Crystal  Space group  System  Method  D(E) averaged from about 0.4 eV below to about 0.4 eV above E_F [states/eV per atom]
orthorhombic LaGe₅  No. 71  neutral La vacancy defect, supercell size: 24 atoms  HISS  0.350